Compound, Symmetry, Method, Bulk modulus B [GPa]
Mg₄Zr₂SnSiN₈, P1, SevenNet-0+D3(BJ) (machine-learned potential), 134
TiInN2, P4/mmm, PET-OMat-S (machine-learned potential), 191
hafnium diselenide, P6₃/mmc, PBE+D3(BJ), 39
ordered Si₀.₅Sn₀.₅, P-3m1, GFN1-xTB (tight binding), 56